First-principles data

compound	method	energy per unit interface area [J/m²]
In on β-Ga2O3(010)	r²SCAN	1.13
MoSi2 on Si(001), with segregated S	r²SCAN	1.57
VPd3 on β-Ga2O3(-201)	r²SCAN	1.18
indium phosphide (100)/TaCr2 interface	r²SCAN	0.59
Zr on H-terminated diamond(001)	r²SCAN	1.92
AlGaAs2 (001)/pentatitanium trisilicide interface	r²SCAN	0.82
aluminum nitride (0001)/titanium hydride interface	r²SCAN	1.86
InAlAs2 (001)/nickel triphosphide interface	r²SCAN	0.73
Rh2Sn on Ge(111)	r²SCAN	0.09
PdIn on ZnO(10-10)	r²SCAN	1.11
aluminum antimonide (110)/lithium interface	r²SCAN	-2.23
In2AsP (110)/MoIr3 interface	r²SCAN	1.15